Cs$_{2}$PoI$_{6}$(111) surface (No. 225), 20.3 Å thin film
functional: HSE
CBM depth below vacuum: 3.89 eV

chalcopyrite CdSnP2 (I-42d), Ag substituting for Cd, 1 in 8
functional: SevenNet-l3i5+D3(BJ) (machine-learned potential)
substitution energy E$_{sub}$: 0.88 eV

monazite-type calcium sulphate
functional: HSE
a: 6.386 Å
unit cell dimension b: 6.929 Å
unit-cell parameter c: 8.119 Å

Ni3Fe (P4/mmm), (110) surface, 3.5 Å film
functional: EAM (force field)
specific surface energy: 1.88 J m-2

ScNaCs$_{2}$H$_{6}$ (No. 225)
functional: HSE
theoretical minimum direct band gap: 4.231 eV

BiPdMg$_{4}$, (001) film, roughly 10 angstroms thick, using the ordered phase's crystallographic axes, outermost magnesium atoms replaced by indium
functional: r²SCAN
workfunction: 3.85 eV

MgPb2Se3 (P-3m1), neutral Pb-on-Se antisite (site 4 of 4), 48-atom cell, from the pure elements
functional: optB86b-vdW
remark: doubtful: it includes the strain energy of another functional's geometry
E$_{form}$: 3.74 eV

barium disilicide (BaSi$_{2}$) (No. 191), Au on the Si site (Au$_{Si}$), 4.17% Au-doped
functional: HSE
remark: doubtful: the cells may differ in a second way, such as a distortion that only some of them made, so their differences needn't come from the stated change
DOS within ~0.4 eV of E$_{F}$: 0.392 states/eV per atom

SnIn$_{3}$(111) surface (No. 221), 13.6 Å thin film
functional: r²SCAN
remark: doubtful
DOS within ~0.2 eV of E$_{F}$: 0.536 states/eV per atom

Au2Ni3Sn2 (R-3m), (10-11) surface, 11.0 Å film
functional: HSE12s
DOS within ~0.2 eV of E$_{F}$: 0.388 states/eV per atom

Zn$_{5}$Pd (No. 38)
functional: HSE
remark: doubtful: it includes the strain energy of another functional's geometry
formation energy per atom: -0.25 eV/atom

CuPd$_{2}$Mg(110) surface (No. 225), 6.4 Å thin film
functional: EAM (force field)
specific surface energy: 0.97 J m-2

GaAlInBP$_{4}$ (No. 6)
functional: r²SCAN
atomic volume: 19.4 Å^3/atom

Sc8PdCu2 (C2/m), neutral Cu vacancy, 33-atom cell
functional: vdW-DF3-opt2
DOS within ~0.4 eV of E$_{F}$: 1.115 states/eV per atom

Sn$_{2}$AsTe(11$\bar{2}$0) surface (No. 160), 8.2 Å thin film
functional: r²SCAN
specific surface energy: 0.35 J m-2

ZrNi2Ga, (110) film, about 8 Å thick, with Al for the outermost Ga
functional: GGA-PBEsol
workfunction: 3.93 eV

ZnAgYLa(110) surface (No. 99), 7.7 Å thin film
functional: WC
remark: doubtful
DOS within ~0.2 eV of E$_{F}$: 1.032 states/eV per atom

Co$_{2}$Mo(10$\bar{1}$0) surface (No. 194), 8.0 Å thin film
functional: GGA-PBEsol
remark: doubtful
DOS within ~0.2 eV of E$_{F}$: 1.395 states/eV per atom
spin polarisation in the vicinity of the Fermi level: -2.89 %
largest atomic spin magnetic moment: 1.235 μB

Cu$_{3}$Na$_{3}$P$_{2}$Se$_{4}$S$_{4}$ (No. 1)
functional: r²SCAN
CBM effective mass: 0.32 m0

NiPtRhW(100) surface (No. 119), 5.7 Å thin film
functional: HSE
remark: doubtful: it includes the strain energy of another functional's geometry
specific surface energy: 3.03 J m-2

AuRbS$_{2}$(101) surface (No. 127), 14.5 Å thin film
functional: r²SCAN+SOC
CBM depth below vacuum: 3.25 eV

Pb2MgGeS4 (Pmm2)
functional: MN15
theoretical band gap E$_{g}$: 2.01 eV

SnCr$_{4}$S$_{8}$(110) surface (No. 216), 10.6 Å thin film
functional: DFT-LDA
workfunction: 5.10 eV

Pb$_{3}$La$_{5}$S (No. 193), Bi on the Pb site (Bi$_{Pb}$), 1/12 substitution
functional: PET-OMat-S (machine-learned potential)
substitution energy E$_{sub}$: -0.68 eV